Computed values

| Crystal | Space group | Method | Result |
|---|---|---|---|
| Sc2InGaN4 | Cmmm | PET-OMat-S (machine-learned potential) | bulk modulus B 177 GPa |
| Fe3CoPt3Ni5 | Pmm2 | PBE | average volume per atom 12.5 Å^3/atom |